DFT results

Calculations on an O atom (bonded to 3 Ga; 3.82 Å from the defect) at an O vacancy holding two H (charge +2; as one H on metal and a hydroxyl; the missing O was bonded to 2 In and 1 Zn; nearest metals In at 2.0 Å, In at 2.3 Å, Zn at 2.7 Å, Ga at 3.4 Å and Ga at 3.6 Å) in InGaZnO4 in the amorphous phase with HSE06 on r²SCAN geometries (remark: such values missed their lab check; a learned potential made the glass; the structure isn't a minimum in HSE06) yield a C_Q(¹⁷O) of 5.20 MHz.
Calculations on the reaction CH3C* → CH3* + C* on Al-terminated γ-TiAl(110) with harmonic transition-state theory on RPBE//rev-vdW-DF2 yield a log10(k1/s⁻¹), forward step, T = 200 °C of -0.9, a log10(k1/s⁻¹), forward step, T = 300 °C of 1.5 and a log10(k1/s⁻¹), forward step, T = 400 °C of 3.2.
With harmonic transition-state theory on r²SCAN+rVV10//rev-vdW-DF2, we obtain for the reaction TiF* + H* → Ti* + HF* on Si-terminated C49-TiSi2(021) (axes a < c < b) (remark: the same calculation in rev-vdW-DF2 missed its lab check on barriers; only an estimate, as no saddle converged) a base-10 logarithm of the per-site forward rate constant in s⁻¹ at 200 °C and unit coverages of -19.2, a base-10 logarithm of the per-site forward rate constant in s⁻¹ at 300 °C and unit coverages of -13.7, a base-10 logarithm of the per-site forward rate constant in s⁻¹ at 400 °C and unit coverages of -9.7 and a common logarithm of the rate constant of the back reaction in s⁻¹ per site, at 300 °C and unit coverages of 8.3.
Calculations on Tl on Si's site in diamond cubic Si (Fd-3m) (in its lowest form at each charge) with HSE06 yield a relaxation volume in charge state -1 with the Fermi level at the valence band maximum of 12.1 Å³, an Ω_rel for q = -1 with EF at the conduction-band minimum of 15.0 Å³, a biaxial strain coefficient of the formation energy ((001) plane, tensile strain positive) in charge state -1, Fermi energy at the valence-band maximum of -93 meV/% and a strain coefficient of the formation energy for uniaxial stress along [110], tension positive, charge state q = -1, EF = VBM of -44 meV/%.
With r²SCAN+rVV10, we obtain for dichlorobis(cyclopentadienyl)hafnium adsorbed on TiN(111) with a full monolayer of O at the next-layer N lattice sites and 1/3 ML H bonded to O (0.93 nm² cell) a minimum Cl(molecule)–H(surface) distance of 2.18 Å and a net Bader charge on the adsorbed molecule of 0.04 e.
With rev-vdW-DF2//r²SCAN+rVV10, we obtain for the reaction O-H* + SiMe2(NMe2)2 → O-SiMe2(NMe2)* + HNMe2 (SiMe2(NMe2)2 = bis(dimethylamino)dimethylsilane) on a-Al2O3 with a surface OH coverage of 7.2 per nm² (1.11 nm² cell) (remark: not checked against measurements; one patch of a glass that a learned potential made; the slab has a lower form) an overall reaction energy, separated reactants to separated products of -0.90 eV.
With HSE06-D3(BJ)//r²SCAN+rVV10, we obtain for the reaction Zn(Me2amd)2* → Zn vacancy + Zn(Me2amd)2(g) (Me2amd = N,N'-dimethylacetamidinate) at a top Zn atom (originally bonded to 4 F and 1 O) on fluorinated w-ZnO(10-10) (11.9 F/nm²) (1.34 nm² cell) (remark: not checked against measurements; the surface is metastable, as it has a lower form) an E_des of the etch product of 3.36 eV.
With optB88-vdW//r²SCAN+rVV10, we obtain for an inhibitor layer of aniline (bound by aniline + OH* → C6H6N* + H2O) on amorphous SiO2 with 4.1 OH per nm² (1.45 nm² cell) (remark: r2SCAN+rVV10 missed its lab check on layers' densities and losses; one patch of a glass that a learned potential made; the slab has a lower form; this layer may not form) a reaction energy per added molecule from 0 to 0.7 per nm² of -0.07 eV, a reaction energy per added molecule from 0.7 to 1.4 per nm² of 0.00 eV, a reaction energy per added molecule from 1.4 to 2.1 per nm² of -0.05 eV and a reaction energy per added molecule from 2.1 to 2.8 per nm² of 0.12 eV.
Calculations on the Sc_Hf-C_O associate in monoclinic HfO2 (P21/c, No. 14) (charge +3, at a 3-fold site of O, C1 symmetry, local vibrational mode: the 2nd highest of 3, an asymmetric O-C-O stretch) with RPBE at r²SCAN's lattice (remark: its lab check passed, but had no case like this) yield a mode frequency (harmonic) of 1017 cm^-1.
With optB88-vdW//rev-vdW-DF2, we obtain for adsorbed cyclic CH(SiCl2)CHCHCHCH on the CoSi(100) surface exposing both Co and Si (remark: the same calculation in rev-vdW-DF2 missed its lab check) an E_f (vs. HCl(g), SiH4(g), CH4(g), H2(g)) of 1.87 eV.
With r²SCAN+rVV10, we obtain for polar orthorhombic ZrO2 (space group Pca2_1) with 6.25% of the cations replaced by Ga and 6.25% by Ta (stress-free, one quasi-random Zr28Ga2Ta2O64 cell, lowest unconstrained path found for polarization reversal in 32 formula units) (remark: not checked against measurements) a transition-state energy for polarization switching, relative to the initial polar state of 17.5 meV per formula unit.
With PBE0-D3(BJ)//ωB97X-D3(BJ), we obtain for the F⁻ + IrF2⁺ ion-pair channel of gas-phase IrF3 under electron impact (remark: not checked against measurements) a thermodynamic threshold (T = 0 K) of 10.31 eV.
With r²SCAN, we obtain for charge-compensated Ga-doped tetragonal ZrO2 (P42/nmc) with Ga on 6.25% of cation sites and vacancies on 1.56% of O sites (clamped to the polar phase's (111) plane at +3% biaxial strain, in its own lowest orientation, one quasi-random Zr30Ga2O63 cell) (remark: not checked against measurements; the tetragonal cell is distorted, and is tetragonal only on average) a shortest lattice parameter of the pseudocubic cell of 5.129 Å, an intermediate pseudocubic lattice parameter of 5.142 Å and a longest edge of the pseudocubic cell of 5.282 Å.
Calculations on HCl_ads + O_ads -> OH_ads + Cl_ads on RuAl(100) (Al-terminated) with harmonic transition-state theory on RPBE//rev-vdW-DF2 yield a base-10 logarithm of the per-site forward rate constant in s⁻¹ at 200 °C and unit coverages of 11.6, a base-10 logarithm of the per-site forward rate constant in s⁻¹ at 300 °C and unit coverages of 11.9, a base-10 logarithm of the per-site forward rate constant in s⁻¹ at 400 °C and unit coverages of 12.1 and a common logarithm of the rate constant of the back reaction in s⁻¹ per site, at 300 °C and unit coverages of -2.9.
Calculations on H2(ads) + Cl(ads) → HCl(ads) + H(ads) on Al/Co-terminated CoAl(110) with RPBE//rev-vdW-DF2 (remark: only an estimate, as no saddle converged) yield an activation energy Ea (reference: reactants adsorbed separately) of 1.45 eV.
With LAK ΔSCF on r²SCAN geometries, we obtain for an O atom (of a hydroxyl; neighbours Ga at 1.90 Å (which has 4 O), In at 2.28 Å (6 O), In at 2.56 Å (7 O); H at 0.979 Å; 0.98 Å from the defect) at interstitial H (charge +1; as a hydroxyl; nearest metals Ga at 2.4 Å, In at 2.7 Å, Ga at 3.0 Å, Ga at 3.0 Å and In at 3.1 Å) in amorphous In-Ga oxide (In:Ga = 1:1) (remark: a learned potential made the glass; without the cell's charged background, about 0.2 eV higher per unit of positive charge) an oxygen 1s core-level binding energy minus its mean value in the film without defects of 1.51 eV.